Simulation summary

NaAgZn₄Sc₂O₈ (P6₃/mmc); r2SCAN; phonon mean free path at 50% cumulative lattice thermal conductivity at room temperature (BTE, r2SCAN): 28.2 nm; direction-averaged phonon thermal conductivity of the isotopically pure crystal at room temperature from the Boltzmann transport equation with r2SCAN: 11.84 W/(m·K); four-phonon scattering rate of heat-carrying phonons normalized to their total rate at room temperature (Boltzmann equation, r2SCAN functional): 8.2 %